Computed values

Calculations on a surface O atom (bonded to 3 Hf, and to Si of the adsorbate; 1.3 Å below the adsorbate-free surface's top heavy atom) beside reacted SiCl2 (split into ClSi (on Hf and O) and Cl (on Hf)) on OH-terminated m-HfO2(-111) (terminal OH: 2.3 nm⁻², bridging OH: 2.3 nm⁻²) (at a coverage of 0.76/nm²) with r2SCAN+rVV10 (remark: other products may be lower) yield a smallest bond length d(O–Hf) of 2.29 Å, a distance from O to its farthest bonded Hf neighbor of 2.30 Å and an oxygen–silicon bond distance to the adsorbate of 1.72 Å.